Y2RuFeZn (Imm2) | PBEsol | formation energy per atom: -0.2 eV/atom
ZnCu2SiS4 (Pmn2_1, No. 31) | rev-vdW-DF2 (remark: doubtful: it includes the strain energy of another functional's geometry) | formation energy per atom: -0.6 eV/atom
Sn3Ge4C (P3m1), +2% uniaxial strain along [0001] | GFN1-xTB (tight binding) | lowest zone-center optical phonon frequency (negative if imaginary): -33.62 cm⁻¹
Pb5S3Se2 (R-3m) | r2SCAN | formation energy per atom: -0.7 eV/atom
CdLiNaO2 (P3m1, No. 156) | PBEsol (remark: without LO-TO splitting) | highest-frequency Γ mode without LO–TO splitting: 490 cm⁻¹
GaAl3InCuO8 (R3m, No. 160) | GW (G0W0@r2SCAN) (remark: doubtful: a single step from semilocal orbitals may not be sound here) | calculated bandgap energy: 1.1 eV
ZrKCs2OH5 (I4mm, No. 107), +1% strain along [100], no Poisson relaxation | r2SCAN | calculated bandgap energy: 2.3 eV
ZnMgCl2 (C2/m, No. 12) | HSE06 | calculated bandgap energy: 1.5 eV